PBEsol+D3(BJ) predicts that monoclinic MgHgSe₂ (space group No. 9) (remark: doubtful: it includes the strain energy of another functional's geometry) has an energy difference ΔE with respect to the Cm ordered configuration of 0.948 meV/atom. PET-MAD-S 1.6 (machine-learned potential) gives tetragonal Ba₂Mg₅Si₃ (space group No. 99) a modulus of rigidity (Hill average) of 33.31 GPa, a modulus of elasticity (Hill average) of 78.56 GPa, an elastic tensor component C11 of 83.01 GPa, an elastic tensor component C12 of 16.29 GPa, an elastic tensor component C13 of 23.21 GPa and an elastic tensor component C33 of 76.01 GPa. PET-MAD-S 1.6 (machine-learned potential) predicts that monoclinic CaSb₄ (space group No. 14) has an incompressibility of 30 GPa. TM gives CaNi2Al (space group P4/mmm) (remark: doubtful) an average Fermi velocity of 3.917 10⁵ m/s.